DFT results

With PBEsol ΔSCF on r2SCAN+rVV10 geometries, we obtain for a surface W atom (bonded to H and 10 W; level with the adsorbate-free surface's top heavy atom) beside intact adsorbed Ta(NMe2)5 on clean W(110) surface (surface concentration Γ = 0.88 nm⁻²) (remark: its lab check passed, but had no case like this; partly dissociated, with a bond stretched by over 18%; at best metastable, as a reacted form is lower) a core-level W 4f7/2 binding energy (from the Fermi level, calibrated to one measured line) of 31.14 eV and a core-level W 4f7/2 binding-energy shift (relative to the substrate's own line) of -0.25 eV.